Compound & Case & Theory & Remark & Isotropic ⁶⁹Ga hyperfine coupling a [MHz] & Axial ⁶⁹Ga hyperfine coupling b (A∥ = a + 2b) [MHz] \\
\hline
alpha-GaN & Si substitutional on Ga paired with a Li substitutional on Ga, charge 0, spin 1/2, about Cs symmetry, nucleus: Ga with 4 N at 1.93 to 1.96 Å, 1.94 Å from the atom with the most spin, mean of 2 alike & PBEsol on HSE06 geometries & the isotropic part lacks core polarization & -68.7 & 1.83 \\